Simulation summary

DFT (r2SCAN) gives BaMg2Ga2N4 (space group Cm) a total magnetic moment per atom of 0.00 μB/atom.
DFT (r2SCAN) gives tetragonal Li4OCl2 (space group I4/mmm) an average volume per atom of 13.2 Å³/atom.